DFT results

| compound | symmetry | method | remark | ΔH_mix relative to Pb3O4 (Pbam) and Sn3O4 (Pbam) [meV per atom] |
|---|---|---|---|---|
| SnPb5O8 | P2/m, no. 10 | HSE06 | doubtful: it includes the strain energy of another functional's geometry | -109.6 |